single Cr adatom at a close-packed step on the Pt(100) surface | transition-state theory on RPBE with r2SCAN+rVV10's prefactor (remark: the same calculation in r2SCAN+rVV10 missed its lab check on barriers) | per-path rate constant for hopping along the foot of the step at 25 °C 270 s⁻¹ | per-path rate constant for hopping along the foot of the step at 100 °C 32000 s⁻¹ | per-path rate constant for hopping along the foot of the step at 250 °C 7.2e+06 s⁻¹ | per-path rate constant for hopping along the foot of the step at 400 °C 1.5e+08 s⁻¹
lone Ni adatom at a square-microfaceted A step on Au(111) | transition-state theory on RPBE with r2SCAN+rVV10's prefactor (remark: the same calculation in r2SCAN+rVV10 missed its lab check on barriers) | per-path rate constant for hopping along the foot of the step at 25 °C 170 s⁻¹ | per-path rate constant for hopping along the foot of the step at 100 °C 21000 s⁻¹ | per-path rate constant for hopping along the foot of the step at 250 °C 5.3e+06 s⁻¹ | per-path rate constant for hopping along the foot of the step at 400 °C 1.1e+08 s⁻¹
single palladium adatom at the B-type step edge, with its triangular microfacet, on hafnium (0001) | transition-state theory on r2SCAN+rVV10 with PBEsol's prefactor (remark: this method missed its lab check on barriers; the slab's magnetism may be an artefact; only a scale, as the barrier is under 3 kT) | per-path rate constant for hopping along the foot of the step at 400 °C 7.3e+10 s⁻¹